Computed values

| Compound | Symmetry | System | Functional | Remark | Defect formation enthalpy ΔH_f [eV] |
|---|---|---|---|---|---|
| monoclinic Pb4MgSe5 | No. 12 | neutral antisite Mg on the Pb sublattice (MgPb) (site 1 of 2), 30-atom cell, from the pure elements | r²SCAN-L | doubtful: it includes the strain energy of another functional's geometry | -1.17 |
| monoclinic Zn5Cd2MgO8 | No. 6 | neutral missing Zn atom (VZn) (site 2 of 5), 32-atom cell, from the pure elements | DFT (r2SCAN) | - | 5.92 |
| triclinic Al7Ag4 | No. 1 | neutral antisite Al on the Ag sublattice (AlAg) (site 3 of 4), 33-atom cell, Al-rich | r²SCAN+rVV10 | doubtful: it includes the strain energy of another functional's geometry | 0.17 |
| tetragonal Zn2PdZr2 | No. 127 | neutral H interstitial (H_i), 30-atom cell, from the pure elements | DFT (r2SCAN) | - | -0.58 |
| TaWS2Se2 | P3m1 | neutral S-on-W antisite, 24-atom cell, from the pure elements | MS-B86bl | doubtful: it includes the strain energy of another functional's geometry | 5.94 |
| SnGe2N4 | I-42d | neutral N vacancy, 28-atom cell, from the pure elements | hybrid DFT (HSE06) | - | 2.06 |
| monoclinic CdCaI4 | No. 12 | neutral antisite I on the Ca sublattice (ICa), 36-atom cell, from the pure elements | r²SCAN+D3(BJ) | - | 7.00 |
| hexagonal MoW4NbC6 | No. 187 | neutral antisite Mo on the W sublattice (MoW) (site 1 of 2), 48-atom cell, from the pure elements | SG4 | doubtful: it includes the strain energy of another functional's geometry | 0.03 |
| monoclinic Mo3W3TaN7 | No. 8 | neutral missing Mo atom (VMo) (site 3 of 3), 42-atom cell, from the pure elements | DFT (r2SCAN) | - | -1.61 |
| monoclinic Hg4CdAs2I4 | No. 4 | neutral missing Hg atom (VHg) (site 4 of 4), 44-atom cell, from the pure elements | MS1 | doubtful: it includes the strain energy of another functional's geometry | 2.42 |
| tetragonal W5Ta2Ti | No. 139 | neutral antisite W on the Ti sublattice (WTi), 32-atom cell, from the pure elements | SG4 | doubtful: it includes the strain energy of another functional's geometry | -0.37 |
| orthorhombic GaIn5P4Sb2 | No. 21 | neutral native P interstitial (P_i), 24-atom cell, from the pure elements | hybrid DFT (HSE06) | doubtful: it includes the strain energy of another functional's geometry | 2.86 |
| trigonal Sn2PtSc6 | No. 157 | neutral missing Sc atom (VSc) (13-fold site), 27-atom cell, from the pure elements | MACE-MPA-0 (machine-learned potential) | - | 1.72 |
| orthorhombic ordered In0.75Al0.25N | No. 38 | neutral O interstitial (O_i), 32-atom cell, from the pure elements | AM05 | doubtful: it includes the strain energy of another functional's geometry | -0.30 |
| rhombohedral TlKCl2 | No. 166 | neutral missing K atom (VK), 28-atom cell, from the pure elements | hybrid DFT (HSE06) | doubtful: it includes the strain energy of another functional's geometry | 5.00 |
| rhombohedral Pd2Sc3 | No. 148 | neutral missing Pd atom (VPd), 30-atom cell, Sc-rich | hybrid DFT (HSE06) | doubtful: it includes the strain energy of another functional's geometry | 0.41 |
| orthorhombic Sn2CaS5 | No. 59 | neutral missing Ca atom (VCa), 32-atom cell, from the pure elements | r²SCAN+D3(BJ) | - | 7.18 |
| tetragonal Al2Pd2La | No. 129 | neutral antisite Pd on the Al sublattice (PdAl) (4-fold site), 30-atom cell, from the pure elements | DFT (PBEsol) | - | 0.59 |
| tetragonal Zn3Au4MgBa2 | No. 115 | neutral missing Zn atom (VZn) (4-fold site), 30-atom cell, from the pure elements | r²SCAN+D3(BJ) | - | 0.90 |
| cubic FeTa3 | No. 223 | neutral missing Fe atom (VFe), 32-atom cell, Fe-rich | DFT (r2SCAN) | - | 3.34 |
| monoclinic Al4In4As3Sb5 | No. 8 | neutral native In interstitial (In_i), 32-atom cell, from the pure elements | PET-OMat-S (machine-learned potential) | - | 2.07 |
| triclinic AlIn5As4Sb2 | No. 1 | neutral missing As atom (VAs) (site 1 of 4), 24-atom cell, from the pure elements | DFT (r2SCAN) | - | 2.46 |
| monoclinic Al4Ga3InAs8 | No. 5 | neutral missing Al atom (VAl) (site 1 of 3), 32-atom cell, from the pure elements | DFT-LDA | doubtful: it includes the strain energy of another functional's geometry | 3.75 |
| monoclinic GaIn5P2Sb4 | No. 8 | neutral Cu interstitial (Cu_i), 24-atom cell, from the pure elements | DFT (PBEsol) | doubtful: it relaxed to a cell whose proportions differ from the given one's by over 8% | 1.25 |
| Ti2V3Fe | R-3m | neutral Ti vacancy, 24-atom cell, from the pure elements | PET-OMat-S (machine-learned potential) | - | 3.98 |
| trigonal Pt2Sn2TaSe10 | No. 164 | neutral antisite Ta on the Pt sublattice (TaPt), 45-atom cell, from the pure elements | PET-MAD-S 1.6 (machine-learned potential) | doubtful: it includes the strain energy of another functional's geometry | -0.58 |
| orthorhombic Al4AuPdBa2 | No. 38 | neutral missing Ba atom (VBa) (19-fold site), 32-atom cell, from the pure elements | PET-OMat-S (machine-learned potential) | - | 1.90 |
| orthorhombic AlGa2N2P | No. 44 | neutral antisite Al on the P sublattice (AlP), 30-atom cell, from the pure elements | DFT-LDA | doubtful: it includes the strain energy of another functional's geometry | 2.69 |
| hexagonal Al5Ba5P | No. 187 | neutral missing Ba atom (VBa) (9-fold site), 44-atom cell, from the pure elements | hybrid DFT (HSE06) | doubtful: it includes the strain energy of another functional's geometry | 0.59 |
| Hf4CN3 | C2/m | neutral N-on-C antisite, 48-atom cell, from the pure elements | hybrid DFT (HSE06) | doubtful: it includes the strain energy of another functional's geometry | -1.32 |
| CaY2Cu | P4/mmm | neutral Cu vacancy, 32-atom cell, from the pure elements | SevenNet-l3i5 (machine-learned potential) | - | 1.16 |
| orthorhombic ordered Hf0.5Ti0.5Si2 | No. 51 | neutral missing Si atom (VSi) (site 1 of 4), 48-atom cell, from the pure elements | r²SCAN+D3(BJ)-ATM | - | 0.61 |